First-principles data

Task: estimate the DFT-PBEsol result for Cu3Sc2AlO6 in C2/m (remark: doubtful).
Answer: direction-averaged hole mass mh (harmonic mean) 2.829 m0

Q: What does DFT-r2SCAN give for KNaYScSe4 in P2/m, #10?
A: The direction-averaged hole mass mh (harmonic mean) is 0.440 m0.

Q: What does DFT-HSE06 give for Na4BaSr3As4 in P-43m, #215 (remark: doubtful)?
A: The direction-averaged hole mass mh (harmonic mean) is 1.506 m0.

Task: estimate the MS-B86bl result for AuPSeS in P1, #1 (remark: doubtful).
Answer: direction-averaged hole mass mh (harmonic mean) 0.821 m0

Q: What does SCAN+rVV10 give for InGa5As6 in P31m, #157?
A: The direction-averaged hole mass mh (harmonic mean) is 0.089 m0.

Task: estimate the DFT-r2SCAN result for Ag2ZnSiSe4 in Pmn21, #31.
Answer: direction-averaged hole mass mh (harmonic mean) 0.657 m0 and highest zone-center phonon frequency of the computed cell 426.1 1/cm

Task: estimate the r2SCAN+D3(BJ)-ATM result for LaGaOS2 in Pca21.
Answer: direction-averaged hole mass mh (harmonic mean) 0.710 m0

Task: estimate the DFT (LDA) result for Ca2Al4SeS7 in Pm, #6.
Answer: direction-averaged hole mass mh (harmonic mean) 0.730 m0

Task: estimate the vdW-DF-C09 result for Ba2V2O7 in C2/m.
Answer: direction-averaged hole mass mh (harmonic mean) 2.485 m0

Q: What does PBEsol+U give for HgBeS2 in Cm, #8?
A: The direction-averaged hole mass mh (harmonic mean) is 0.367 m0.

Q: What does r2SCAN+D3(BJ) give for Ca3NbVO8 in Cm, #8 (remark: doubtful)?
A: The direction-averaged hole mass mh (harmonic mean) is 2.537 m0.

Q: What does DFT-PBEsol give for GaAlSSe2 in Cc, #9?
A: The direction-averaged hole mass mh (harmonic mean) is 0.486 m0, the G_VRH is 21.71 GPa, the Young's modulus (Voigt–Reuss–Hill average) is 53.21 GPa, the Poisson's ratio from the Hill-averaged bulk and shear moduli is 0.226 and the polycrystalline longitudinal elastic wave velocity vl is 3.890 km/s.

Task: estimate the r2SCAN+D3(BJ) result for Te3Se5O18 in R3, #146 (remark: doubtful).
Answer: direction-averaged hole mass mh (harmonic mean) 3.524 m0

Task: estimate the SCAN result for Cd2GeS4 in I-4.
Answer: direction-averaged hole mass mh (harmonic mean) 1.189 m0

Q: What does DFT-r2SCAN give for Ba3Ta2O8 in R-3m, #166 (remark: doubtful)?
A: The direction-averaged hole mass mh (harmonic mean) is 5.055 m0.

Q: What does DFT-PBEsol give for Pb5SnTe6 in P-3m1 (remark: doubtful)?
A: The direction-averaged hole mass mh (harmonic mean) is 0.092 m0.

Task: estimate the DFT-HSE06 result for Sr4N2HBr in R-3m, #166 (remark: doubtful).
Answer: direction-averaged hole mass mh (harmonic mean) 3.186 m0

Q: What does DFT-HSE06 give for Ba2AlBiO6 in Fm-3m, #225 (remark: doubtful)?
A: The direction-averaged hole mass mh (harmonic mean) is 0.971 m0.

Q: What does BEEF-vdW give for CsKAuP in Ama2, #40?
A: The direction-averaged hole mass mh (harmonic mean) is 2.148 m0.

Q: What does DFT-PBEsol give for Ba2SeH2 in I4/mmm, #139?
A: The direction-averaged hole mass mh (harmonic mean) is 1.450 m0, the G_VRH is 18.56 GPa, the Young's modulus (Voigt–Reuss–Hill average) is 47.84 GPa, the c11 is 79.81 GPa and the c12 is 14.96 GPa.

Q: What does DFT-r2SCAN give for Lu2Ge2O7 in C2/m (remark: doubtful)?
A: The direction-averaged hole mass mh (harmonic mean) is 2.757 m0.

Task: estimate the BEEF-vdW result for ordered In0.4Ga0.6N in I-4m2, #119.
Answer: direction-averaged hole mass mh (harmonic mean) 0.148 m0

Q: What does DFT-PBEsol give for HgHfF6 in R-3, #148 (remark: doubtful)?
A: The direction-averaged hole mass mh (harmonic mean) is 1.158 m0, the Poisson's ratio from the Hill-averaged bulk and shear moduli is 0.031 and the polycrystalline longitudinal elastic wave velocity vl is 1.636 km/s.

Task: estimate the TASK result for K3RbAg2Bi2 in Pm, #6.
Answer: direction-averaged hole mass mh (harmonic mean) 2.188 m0